We ran DFT-PBEsol on the (010) surface of La3Co2Ga3 in C2/m (4.4 Å film) and found that its density of states within about 0.2 eV of the Fermi energy is 0.780 states/eV per atom.